DFT results

## Bi2WO6 in Fmm2
r²SCAN+D4 results
ρ: 9.37 g cm⁻³
E_compound − E_competing phases: 11 meV per atom
lab value: Bi2WO6 (Pca21): density = 9.5 g/cm³

## ordered Li2CuSb0.5As0.5 in No. 122
r²SCAN results
ρ: 5.08 g cm⁻³
E_compound − E_competing phases: 44 meV per atom
cohesive energy: 2.95 eV per atom

## NaLiO2 in P63/mmc
r²SCAN results
ρ: 2.56 g cm⁻³
E_compound − E_competing phases: -28 meV per atom
cohesive energy: 3.48 eV per atom

## TlH3S2 in No. 51
r²SCAN+rVV10 results
ρ: 3.69 g cm⁻³
E_compound − E_competing phases: 58 meV per atom
cohesive energy: 2.77 eV per atom

## YAlF6 in No. 148
r²SCAN results
ρ: 3.26 g cm⁻³
E_compound − E_competing phases: 42 meV per atom
cohesive energy: 5.76 eV per atom

## Cu3Si5P8 in No. 81
r²SCAN results
ρ: 3.38 g cm⁻³
E_compound − E_competing phases: 38 meV per atom
cohesive energy: 4.12 eV per atom
electronic DOS g(E_F): 0.40 per eV per atom

## GaSbH2Cl2 in No. 44
r²SCAN+D4 results
ρ: 3.01 g cm⁻³
E_compound − E_competing phases: 110 meV per atom

## Li2CaSiO4 (lithium calcium orthosilicate) in No. 31
r²SCAN results
ρ: 2.85 g cm⁻³
E_compound − E_competing phases: 10 meV per atom
cohesive energy: 5.56 eV per atom

## willemite-II trisilicon tetranitride in No. 220
r²SCAN results
ρ: 3.48 g cm⁻³
E_compound − E_competing phases: 100 meV per atom
cohesive energy: 5.92 eV per atom
lab value: Si3N4 (hexagonal): cohesive energy = 5.93 eV per atom (atomization energy from thermochemical data at 298 K); Si3N4 (β, P63/m): density = 3.2 g/cm³ (whisker)

## ZrPtSi in No. 62
r²SCAN results
ρ: 10.64 g cm⁻³
E_compound − E_competing phases: -119 meV per atom
cohesive energy: 6.58 eV per atom
electronic DOS g(E_F): 0.09 per eV per atom

## Tl2PbInCl5 in No. 5
optB86b-vdW results
ρ: 5.68 g cm⁻³

## Ba2Ca7B18S36 in P-3
r²SCAN results
ρ: 2.33 g cm⁻³
E_compound − E_competing phases: 28 meV per atom
cohesive energy: 4.81 eV per atom

## In2Sn2Te5 in No. 164
r²SCAN results
ρ: 6.25 g cm⁻³
E_compound − E_competing phases: 47 meV per atom
cohesive energy: 2.84 eV per atom
electronic DOS g(E_F): 0.16 per eV per atom

## HgBeS2 in I-42d
r²SCAN results
ρ: 5.91 g cm⁻³
E_compound − E_competing phases: 45 meV per atom
cohesive energy: 3.23 eV per atom

## AlP3 in No. 204
r²SCAN results
ρ: 2.74 g cm⁻³
E_compound − E_competing phases: 143 meV per atom
cohesive energy: 3.67 eV per atom
electronic DOS g(E_F): 0.23 per eV per atom

## RbIF2 in No. 12
r²SCAN+rVV10 results
ρ: 4.16 g cm⁻³
E_compound − E_competing phases: 26 meV per atom
cohesive energy: 3.04 eV per atom